r2SCAN+rVV10 with HSE06 band edges predicts that tetragonal CdGeAs2 (101) deposited on tetragonal AgGaSe2 (101), fit 2 (remark: this method missed its lab check) has a valence offset (film less substrate) of 0.48 eV and a conduction offset (film less substrate) of -0.46 eV.
r2SCAN+rVV10 with HSE06 band edges gives F-43m GaSb(110) on C2/m BiSe2(100) a valence offset (film less substrate) of 0.46 eV and a conduction offset (film less substrate) of 0.37 eV.
HSE06 hybrid DFT gives cubic InAs (100) deposited on tetragonal ZnSnAs2 (100), fit 3 (remark: not checked against measurements) a valence offset (film less substrate) of -0.09 eV and a conduction offset (film less substrate) of -0.46 eV.
r2SCAN+rVV10 with HSE06 band edges predicts that rhombohedral KLaO2 (0001) deposited on rhombohedral Sb2TeSe2 (0001) (remark: this method missed its lab check) has a valence offset (film less substrate) of 0.24 eV.
r2SCAN+rVV10 with HSE06 band edges gives orthorhombic FeSe2 (010) deposited on orthorhombic Ag2SeO4 (011) a valence offset (film less substrate) of 0.79 eV and a conduction offset (film less substrate) of 0.31 eV.
r2SCAN+rVV10 with HSE06 band edges predicts that rhombohedral Ba2NF (10-14) deposited on tetragonal AlInP2 (001) [zincblende (100)] (remark: this method missed its lab check) has a valence offset (film less substrate) of 0.07 eV and a conduction offset (film less substrate) of -0.28 eV.
r2SCAN+rVV10 with HSE06 band edges predicts that I-42d CdSnAs2(110) on R3m Sb2TeSe2(0001) (remark: this method missed its lab check) has a valence offset (film less substrate) of 0.02 eV and a conduction offset (film less substrate) of -0.13 eV.
r2SCAN+rVV10 with HSE06 band edges predicts that Pbca ZnSb(010) on P-4m2 InGaAs2(100) [zincblende (110)] (remark: this method missed its lab check) has a valence offset (film less substrate) of 0.32 eV and a conduction offset (film less substrate) of 0.33 eV.
r2SCAN+rVV10 with HSE06 band edges predicts that hexagonal MoS2 (0001) deposited on hexagonal AlN (0001)A has a valence offset (film less substrate) of 2.96 eV and a conduction offset (film less substrate) of -1.24 eV.
r2SCAN+rVV10 with dielectric-dependent hybrid r2SCAN band edges gives chalcopyrite MgGeAs2 (001) deposited on cubic InAs (100) (remark: not checked against measurements) a valence offset (film less substrate) of -0.31 eV.
r2SCAN+rVV10 with HSE06 band edges gives rhombohedral BaSnF6 (10-10) deposited on CdSb-type ZnAs (100) a valence offset (film less substrate) of -6.57 eV and a conduction offset (film less substrate) of 0.27 eV.
r2SCAN+rVV10 with HSE06 band edges predicts that Pmn21 Ag3PS4(010) on Pnma Cd2GeAs4(100) has a valence offset (film less substrate) of -0.75 eV and a conduction offset (film less substrate) of 0.81 eV.
r2SCAN+rVV10 with HSE06 band edges gives tetragonal BaTiO3 (210) deposited on cubic CsBr (110) a valence offset (film less substrate) of 0.11 eV and a conduction offset (film less substrate) of -2.18 eV.
r2SCAN+rVV10 gives tetragonal Si3Ge (112) [diamond structure (110)] deposited on tetragonal CuAlS2 (110) (remark: not checked against measurements) a valence offset (film less substrate) of 1.00 eV and a conduction offset (film less substrate) of -0.79 eV.
r2SCAN+rVV10 with HSE06 band edges gives hexagonal WSe2 (0001) deposited on orthorhombic MgB4 (100) a valence offset (film less substrate) of -1.76 eV and a conduction offset (film less substrate) of -1.02 eV.
r2SCAN+rVV10 with HSE06 band edges gives cubic AlSb (110) deposited on rhombohedral InF3 (10-14) a valence offset (film less substrate) of 5.85 eV and a conduction offset (film less substrate) of 0.96 eV.